{"formula": "non-crystalline In-Ga oxide of metal composition In:Ga = 1:5", "case": "O atom (neighbours Ga at 1.98 Å (which has 5 O), Ga at 1.99 Å (5 O), In at 2.08 Å (4 O)), sample 7, generated by quenching, no defect introduced, smeared by 1 eV, energy axis anchored to the peak position measured for ZnO", "xc": "LAK with a full core hole on r2SCAN geometries", "remark": "not checked against measurements; a learned potential made the glass", "peak cross-section of the O K-edge absorption (1st of 4 peaks) [Mb]": 0.27, "peak cross-section of the O K-edge absorption (2nd of 4 peaks) [Mb]": 1.02, "peak cross-section of the O K-edge absorption (3rd of 4 peaks) [Mb]": 0.78, "peak cross-section of the O K-edge absorption (4th of 4 peaks) [Mb]": 0.78}
{"formula": "clean NiSi(010) surface (indexed in Pnma with b as the shortest axis)", "case": "N atom (bonded to 2 C and Hf, and to Si of the surface; one of 2 alike) of intact adsorbed Hf(NMe2)4, adsorption density 0.44 nm⁻²", "xc": "RPBE ΔSCF on r2SCAN+rVV10 geometries", "remark": "not checked against measurements; the thin slab distorts; the surface is metastable, as it has a lower form; partly dissociated, with a bond stretched by over 18%", "core-level N 1s binding-energy shift (relative to N bonded to 2 C and Hf in gaseous Hf(NMe2)4, after adding the adsorbate-free surface's work function) [eV]": 0.69}
{"formula": "hydroxylated monoclinic HfO2(001) (bridging OH density 7.6 nm⁻²)", "case": "band of the Hf-O stretch of O bonded to two Hf (mixed with the antisymmetric Hf-O stretch of O bonded to three Hf; skeletal bend at Hf bonded to Cl and four O; one mode per cell) at the reacting site after the step O-H* + (O)2HfCl2* → (O)3HfCl* + HCl (earlier: HfCl4 binds at O-H and loses Cl as HCl, then the grafted group loses Cl as HCl to another O-H; one surface proton had also moved), simulation cell of 1.1 nm²", "xc": "PBEsol", "remark": "the product may have lower forms", "mean length of the stretching bonds [Å]": 1.991}
{"formula": "cleavage of CH3CH2C* into CH3CHC* and H* on Al/Cu-terminated η2-CuAl(001) (setting with b shortest and a longest)", "xc": "optB88-vdW//rev-vdW-DF2", "remark": "the same calculation in rev-vdW-DF2 missed its lab check", "activation barrier from the adsorbed reactant [eV]": 1.11}
{"formula": "aqueous cleavage of the Si-C bond of SiF3-CH=CH2 (a cluster model of a low-k film, as made or after a plasma) by HF", "case": "associative pathway, 3 additional explicit waters, etchant concentration 1 mol/L", "xc": "ωB97M-V/C-PCM//B3LYP-D4", "remark": "this method missed its lab check; the change with temperature is unreliable", "log10 of the Eyring rate per bond in s⁻¹ (80 °C, 1 mol/L of etchant)": -5.5}
{"formula": "2H-S2W", "sg": "P63/mmc", "case": "Cl_S–H_i, 2H polytype, at the measured lattice, charge -1, Cs symmetry, local vibrational mode: the 3rd highest of 5", "xc": "PBEsol", "harmonic wavenumber [cm-1]": 813}
{"formula": "oxygen-vacancy–nitrogen complex near the interface of a-Al2O3-capped β-Ga2O3(-201)", "case": "a-Al2O3 side of interface 2, d = 0.7 Å", "xc": "HSE06", "remark": "one site in one model", "net spin moment (charge state +5) [μB]": 0.00, "length of the N atom's shortest bond, to O (charge state +5) [Å]": 1.180, "intrinsic atomic orbital (IAO) charge of the N atom (charge state +5) [e]": 0.40}
{"formula": "clean InAs(110)", "case": "reaction H2O(g) → OH* + H* (dissociative adsorption; OH goes to the In atom and H to the As atom) at two bonded surface atoms (bare In and bare As), 1.57 nm² cell", "xc": "transition-state theory on r2SCAN+rVV10", "remark": "this method missed its lab check on barriers", "log10 of the rate of crossing the barrier in s⁻¹ (from the gas at 1 Torr, per free site, 400 °C)": -1.9, "log10 of the rate of crossing the barrier in s⁻¹ (from the gas at 1 Torr, per free site, 550 °C)": -1.0, "log10 of the rate of crossing the barrier in s⁻¹ (from the gas at 1 Torr, per free site, 700 °C)": -0.3, "log10 of the rate constant of crossing the barrier in s⁻¹ (from the adsorbed state, 400 °C)": 2.2, "log10 of the rate constant of crossing the barrier in s⁻¹ (from the adsorbed state, 550 °C)": 4.2, "log10 of the rate constant of crossing the barrier in s⁻¹ (from the adsorbed state, 700 °C)": 5.5}
{"formula": "otherwise bare AlN(11-20) surface", "case": "reaction C2H5* + H* → C2H6(g) (recombinative desorption) at two bonded surface atoms (Al-C2H5 and N-H), simulation cell of area 1.07 nm²", "xc": "rev-vdW-DF2//r2SCAN+rVV10", "remark": "not checked against measurements", "reaction energy (to the separated products) [eV]": 0.62}
{"formula": "non-crystalline Ga-Zn oxide of metal composition Ga:Zn = 1:1", "case": "O atom (bonded to 1 Ga and 2 Zn; 2.95 Å from the defect) at interstitial H (charge -1; as H on metal; nearest metals Zn at 1.6 Å, Zn at 1.6 Å, Ga at 2.7 Å, Ga at 3.0 Å and Ga at 3.4 Å)", "xc": "r²SCAN", "remark": "not checked against measurements; a learned potential made the glass; usually not the lowest form at this charge; includes a lasting rearrangement of the glass; without the cell's charged background, about 0.2 eV higher per unit of positive charge; with the core hole its sign may differ", "initial-state O 1s binding-energy shift (relative to its element's mean in the defect-free film) [eV]": -0.45, "initial-state O 1s binding-energy shift (relative to the same atom without the defect) [eV]": -0.03}
{"formula": "initially bare amorphous InGaZnO4, then modified (O replaced by 2 F: 7.7 per nm²)", "case": "recoil ejection of ZnF from the surface, kick along the outward normal to the group ZnF as a whole with ligands that it shared with its neighbours, which has 1 Zn-O, 3 Zn-F and 1 F-Ga bonds to the surface and whose Zn lies 1.01 Å below the highest atom, 1.16 nm² cell at 0 K, one trajectory after a recoil of 7.113 eV", "xc": "r2SCAN molecular dynamics", "remark": "may be off, as the trajectory didn't conserve energy well; a learned potential made the glass", "gain in potential energy (at 14.32 fs) [eV]": 0.92, "gain in potential energy (at 28.79 fs) [eV]": 1.91, "gain in potential energy (at 44.3 fs) [eV]": 2.69, "gain in potential energy (at 61.71 fs) [eV]": 3.52, "gain in potential energy (at 85.71 fs) [eV]": 4.35, "gain in potential energy (at 112.61 fs) [eV]": 4.45}
{"formula": "reaction ZrF4* + SiH3* → ZrF3* + SiH3F* on Si-terminated ZrSi2(021) (axes c < a < b)", "xc": "harmonic transition-state theory on RPBE//rev-vdW-DF2", "remark": "the saddle is only one stage's, and another may be higher; DFT didn't follow the whole path", "log10 of the forward rate constant in s⁻¹ (200 °C, per site at unit coverages)": -0.2, "log10 of the forward rate constant in s⁻¹ (300 °C, per site at unit coverages)": 2.1, "log10 of the forward rate constant in s⁻¹ (400 °C, per site at unit coverages)": 3.8, "log10 of the backward rate constant in s⁻¹ (300 °C, per site at unit coverages)": 5.8}
{"formula": "an α-In2Se3-type monolayer of AlInS3 (S-Al-S-In-S from the bottom)", "case": "the polar form is the one with its fourfold metal below, in a form with sixfold metals and the middle anion centred (AbCaB), on its own relaxed lattice", "xc": "LDA", "remark": "not checked against measurements", "energy relative to the polar form [meV per 5-atom cell]": 56.41}
{"formula": "NbN", "sg": "P-6m2", "case": "Cl migration by the interstitial mechanism, at rest Cl takes a site of N and pushes that atom out, in the fastest direction, along [001], under 1 bar each of HCl and H2, as if the solution stayed dilute and no compound formed", "xc": "RPBE + harmonic transition-state theory on rescaled r2SCAN geometries and vibrations", "remark": "not checked against measurements; the small cell strains the interstitial, raising its energy; the small cell strains the saddle, raising its energy; a lower path may have been missed; reaching this path from the most stable site may cost more", "log10 of the permeability in atoms/(m s) (100 °C)": -148.7, "log10 of the permeability in atoms/(m s) (400 °C)": -74.8, "log10 of the permeability in atoms/(m s) (800 °C)": -40.4}
{"formula": "inward hopping of O at the Ru (10-10) facet", "case": "1.4 × 10¹⁴ O atoms/cm², migration from the most favorable site no deeper than 2.15 Å to the most favorable one 2.15–4.3 Å deep", "xc": "r2SCAN+rVV10 on rescaled rev-vdW-DF2 geometries", "remark": "not checked against measurements; not the effective barrier, as the route passes a lower minimum that would trap the atom", "energy of the saddle point relative to the starting site (without zero-point energy) [eV]": 1.93}
{"formula": "clean Ta(110)", "case": "ordered monolayer of the phosphonic acid C11H25O3P (R-PO(OH)2 → RPO3H* + ½ H2, R = undecyl), 3.72 × 10¹⁴ molecules/cm², 2 per cell", "xc": "BEEF-vdW on rev-vdW-DF2 geometries", "remark": "this kind of calculation missed its lab check; such changes were mostly too negative", "change in work function on coating [eV]": -2.30}